Simulation summary

Calculations on TiWNb2Co8 (space group P3m1, no. 156) with SevenNet-0 (machine-learned potential) yield a bulk modulus K of 213 GPa.